According to r2SCAN, Li$_3$TaO$_4$ (space group I-42m) (remark: without LO-TO splitting) has a highest-frequency Γ mode without LO–TO splitting of 839 cm⁻¹.
At the r2SCAN level, Mg$_5$S$_4$Te (space group I-4m2) (biaxially strained by +1.5% in the (001) plane) (remark: without LO-TO splitting) shows a highest-frequency Γ mode without LO–TO splitting of 379 cm⁻¹.